Sr₂Sn₄TeS₅ [C2] by DFT (LDA) → formation energy per atom -1.12 eV per atom
AuCuGa2Te2Se2 [C2] by SOGGA → formation energy per atom -0.23 eV per atom
Bi₂PS [R3̄m] by optB88-vdW → formation energy per atom -0.16 eV per atom
KSiO₂H [Cmcm] by SevenNet-0 (machine-learned potential) (remark: doubtful: it relaxed to a cell whose proportions differ from the given one's by over 8%) → formation energy per atom -1.48 eV per atom
HgCd₃S₂Se₂ [R3m] by DFT-HSE06 → formation energy per atom -0.65 eV per atom
KBa₂ReO₆ [Fm3̄m] by SCAN → formation energy per atom -2.42 eV per atom
Ti₃MoCN [Imm2] by MACE-MPA-0 (machine-learned potential) → formation energy per atom -0.81 eV per atom
SnZn₃Se₄ [R3m] by r2SCAN+rVV10 (remark: doubtful: it includes the strain energy of another functional's geometry) → formation energy per atom -0.62 eV per atom